DFT-PBEsol predicts that the neutral point defect Nb_{i} in Nb4Ba3KO12 (space group P4/mmm, tetragonal) (40-atom cell) has a density of states within about 0.4 eV of the Fermi energy of 0.283 states/eV per atom.

DFT (LDA) gives AgAl (space group Pm-3m) (remark: doubtful) a density of states within about 0.4 eV of the Fermi energy of 0.450 states/eV per atom.

r2SCAN+D3(BJ) gives the point defect Ta_{V} (site 1 of 2) in V2W2S7Se (space group P1, triclinic) (1 in 4) a density of states within about 0.4 eV of the Fermi energy of 0.172 states/eV per atom, a spin polarisation near the Fermi level of -52.38 %, a total spin moment m_s of the cell of 3.738 μB and a largest local spin magnetic moment μ_spin of 1.083 μB.

DFT (LDA) gives the neutral point defect Sc_{i} in ScY3O (space group Pm-3m, cubic) (35-atom cell) a density of states within about 0.4 eV of the Fermi energy of 1.111 states/eV per atom.

HISS predicts that the point defect Nb_{Ta} (next to 7 Al, 5 Cu, 1 Ta and 3 W) in Al4Cu4WTa3 (space group Cm, monoclinic) (1 in 9) has a density of states within about 0.4 eV of the Fermi energy of 0.266 states/eV per atom.

r2SCAN+D3(BJ) predicts that the neutral point defect Zn_{Cu} in AlZnCuBa (space group R3m, rhombohedral) (32-atom cell) has a density of states within about 0.4 eV of the Fermi energy of 0.528 states/eV per atom.

DFT-HSE06 gives a neutral Mo-on-Si antisite (next to 10 Mo) in Mo10Si5P (space group C2) (32-atom cell) a density of states within about 0.4 eV of the Fermi energy of 0.508 states/eV per atom.

r2SCAN+SOC predicts that the point defect Bi_{As} (4-fold site) in Pd4La2As3Te (space group P-4m2, tetragonal) (16.7% Bi) has a density of states within about 0.4 eV of the Fermi energy of 0.439 states/eV per atom.

DFT-PBEsol predicts that Sr substituting for Na in NaLi2CrO4 (space group I-42m) (1 in 4) has a density of states within about 0.4 eV of the Fermi energy of 0.321 states/eV per atom, a spin polarisation near the Fermi level of 99.84 %, a total spin moment m_s of the cell of 5 μB and a largest local spin magnetic moment μ_spin of 0.995 μB.

DFT (LDA) gives the point defect W_{Ta} in GaNi6Ta (space group P4/mmm, tetragonal) (1 in 4) (remark: doubtful: the average over energy may be far from the value at the Fermi level itself, and can even change the other way) a density of states within about 0.4 eV of the Fermi energy of 0.452 states/eV per atom.

DFT-PBEsol predicts that the neutral point defect V_{Ge} (site 1 of 3) in Nb3Ti3Ge4 (space group Amm2, orthorhombic) (40-atom cell) has a density of states within about 0.4 eV of the Fermi energy of 0.537 states/eV per atom.

r2SCAN+rVV10 gives the neutral point defect V_{Ru} in NiRuGe4 (space group Fmmm, orthorhombic) (24-atom cell) a density of states within about 0.4 eV of the Fermi energy of 0.389 states/eV per atom.

HSE06+D3(BJ) predicts that the point defect Sn_{V} in V2NiSe6 (space group C2/m, monoclinic) (1 in 6) has a density of states within about 0.4 eV of the Fermi energy of 0.197 states/eV per atom.

DFT-r2SCAN gives the point defect Fe_{Ir} in Cu3Au-type Ir3V (16.7% Fe) (remark: doubtful) a density of states within about 0.4 eV of the Fermi energy of 0.702 states/eV per atom, a spin polarisation near the Fermi level of -17.88 %, a total spin moment m_s of the cell of 2.321 μB and a largest local spin magnetic moment μ_spin of 3.035 μB.

DFT-PBEsol predicts that Fe3MnSi4 (space group R3, rhombohedral) has a density of states within about 0.4 eV of the Fermi energy of 0.861 states/eV per atom, a spin polarisation near the Fermi level of -7.86 % and a largest local spin magnetic moment μ_spin of 0.495 μB.

mBEEF gives the neutral point defect V_{La} in SnLaMg (space group P4/nmm, tetragonal) (24-atom cell) a density of states within about 0.4 eV of the Fermi energy of 0.610 states/eV per atom.